Computed values

r2SCAN+rVV10 gives YNi4PSe4 (P3, No. 143) an energy relative to competing phases of 68 meV/atom, a cohesive energy of 4.64 eV atom⁻¹ and a density of states at the Fermi level of 0.48 per eV per atom.
r2SCAN+U gives PbWO3 (P1, No. 1) a ρ_calc of 9.97 g/cm^3, an energy relative to competing phases of 57 meV/atom and a density of states at the Fermi level of 0.15 per eV per atom.
r2SCAN+rVV10 predicts that AuSbO2 (P-1) has a computed bandgap energy of 0.0 eV.
r2SCAN+rVV10 gives Mg3SiPN5 (P21/c) a computed bandgap energy of 4.3 eV.